crystal & symmetry & case & method & result \\
\hline
HfTi$_4$N$_5$ & Immm, no. 71 & - & GGA-PBE & a 3.054 angstrom; cell parameter along the b axis 4.322 angstrom; unit-cell parameter c 15.27 angstrom; density 7.251 g/cc; mean nearest-neighbor separation 2.132 angstrom; d$_{min}$(Hf–first shell) 2.161 angstrom \\
BaHg$_2$As$_2$ & I4/mmm, no. 139 & -1.2% strain applied along the [110] axis & GGA-PBEsol & a 4.515 angstrom; unit-cell parameter c 12.43 angstrom; density 9.023 g/cc; mean nearest-neighbor separation 2.900 angstrom; d$_{min}$(Hg–first shell) 2.875 angstrom; longest Hg–neighbour distance in the first coordination sphere 3.212 angstrom \\